DFT results

[r2SCAN+DMFT at 600 K with a fixed double counting] kagome Fe₃Sn₂ [R-3m]: resistivity's change with a tenth of the assumed scattering rate = 2 %, paramagnet's electronic thermal conductivity at 600 K by DMFT = 7.3 W/(m K)
[Boltzmann equation in the hybrid HSE06, with Ti's mass set to 118.7] DyTiSbO₆ [P312], temperature: 300, mass of: Ti, mass: 118.7: mean lattice thermal conductivity at 300 K by the Boltzmann equation in HSE06, with one element's mass changed = 7.53 W/(m K), lattice thermal conductivity in its best direction at 300 K by the Boltzmann equation in HSE06, with one element's mass changed = 8.15 W/(m K), lattice thermal conductivity in its worst direction at 300 K by the Boltzmann equation in HSE06, with one element's mass changed = 6.29 W/(m K), ratio of the best direction's lattice thermal conductivity to the worst's at 300 K by the Boltzmann equation in HSE06, with one element's mass changed = 1.30, mean lattice thermal conductivity with one isotope of each element at 300 K by the Boltzmann equation in HSE06, with one element's mass changed = 7.59 W/(m K), mean width of the phonons, as a share of their frequency, at 300 K by the Boltzmann equation in HSE06, with one element's mass changed = 1.54 %
[DFT (r2SCAN)] silicon pyrophosphate [P6₃/m]: magnetic moment = 0.00 μB/atom
[a learned potential, Reuss's bound at 300 K, on a structure that the potential relaxed and DFT didn't] CuBS₂ [I-42d]: Reuss bulk modulus at 300 K by a learned potential = 117.3 GPa
[r2SCAN+U] spiroffite (Mn₂Te₃O₈): formation energy = -1.51 eV/atom
[DFT (r2SCAN)] (101)-oriented Y₄Ga₂O surface [I4/mmm]: surface energy = 1.11 J/m2
[DFT (r2SCAN)] (10-11)-oriented LaTiSbO₆ surface [P312]: surface energy = 0.98 J/m2
[DFT (r2SCAN)] Mg₃Se₂S [P-3m1]: formation energy = -1.52 eV/atom
[r2SCAN0] calcium metaborate(I): calculated band gap = 8.25 eV
[DD-r2SCANH with spin-orbit coupling] LiYTe₂ [R-3m]: excess of the least direct gap over the band gap by DD-r2SCANH = 1.19 eV
[r2SCAN+U] MgMnF₅ [P-1]: calculated band gap = 1.85 eV
[r2SCAN+rVV10] Ag₂HgGeTe₃Se [Cm]: calculated band gap = 0.16 eV
[r2SCAN+rVV10] Hg₂Ge₂AsP₃ [C2]: lattice thermal conductivity along a at 300 K by the Boltzmann equation in r2SCAN = 1.93 W/(m K), lattice thermal conductivity along b at 300 K by the Boltzmann equation in r2SCAN = 2.02 W/(m K), lattice thermal conductivity along c at 300 K by the Boltzmann equation in r2SCAN = 2.05 W/(m K), free path beyond which half of the heat is carried at 300 K by the Boltzmann equation in r2SCAN = 43.6 nm, mean lattice thermal conductivity with one isotope of each element at 300 K by the Boltzmann equation in r2SCAN = 1.99 W/(m K), share of the heat-carrying phonons' scattering that is by four-phonon collisions at 300 K by the Boltzmann equation in r2SCAN = 22.3 %
[r2SCAN, from the optical spectrum] ThBiSb [P4/nmm]: plasma energy of the free electrons = 4.44 eV
[DFT (r2SCAN)] (113)-oriented CaCu₆Ge₂ surface [P4/mmm]: work function = 4.19 eV
[r2SCAN+rVV10] Ca3MgSe4 [Cmmm]: density = 3.92 g/cm³, energy above competing phases = 28 meV/atom, cohesive energy = 4.50 eV/atom
[DFT (r2SCAN)] Au₃PSe₂S₂ [Pmn2₁]: magnetic moment = 0.00 μB/atom
[phonons at Γ and the response to a field (r2SCAN+rVV10)] Mg2TeSe [R3m]: static permittivity, as AMSET was given it = 7.1, polar phonon's effective energy = 39 meV
[anisotropic Eliashberg theory in r2SCAN] Sc₂BeSi₃ [P6/mmm], spin-orbit: if heavy: superconducting temperature by anisotropic Eliashberg theory in r2SCAN, with any correction for spin-orbit coupling = 0.0 K
[r2SCAN+rVV10] K2TeS2 [Cmc21], (001) surface: surface energy = 0.34 J/m2
[DFT (r2SCAN)] Ti₅Tl [Cmmm]: width of the hyperbolic range of photon energy = 0.00 eV, chroma C* = 2, lightness L* = 80, redness a* = -1, yellowness b* = 1, least plasma energy over polarisations = 1.54 eV
[DD-RSH-CAM with spin-orbit coupling] Na₂HgSiTe₄ [I-4]: calculated band gap = 2.46 eV
[Boltzmann equation in r2SCAN] CdZn₄Te₅ [P3m1]: share of the lattice thermal conductivity that is tunnelling between modes at 300 K by the Boltzmann equation in r2SCAN = 2.22 %, ratio of the best direction's lattice thermal conductivity to the worst's at 300 K by the Boltzmann equation in r2SCAN = 1.64, lattice thermal conductivity in its worst direction at 300 K by the Boltzmann equation in r2SCAN = 4.47 W/(m K), mean width of the phonons, as a share of their frequency, at 300 K by the Boltzmann equation in r2SCAN = 1.27 %, mean lattice thermal conductivity in r2SCAN at 300 K = 6.37 W/(m K)
[hybrid DFT (HSE06)] RbMgBO₃ [P2₁3]: formation energy = -2.49 eV/atom